- BeV2O6 (C222, No. 21): PBE static dielectric constant 16
- Ca3Sc2Ti3O12 (R3): r2SCAN static dielectric constant 23
- BaTaNbO6 (Pmc21, No. 26): r2SCAN static dielectric constant 52
- RbScTe2 (R-3m, No. 166): r2SCAN static dielectric constant 14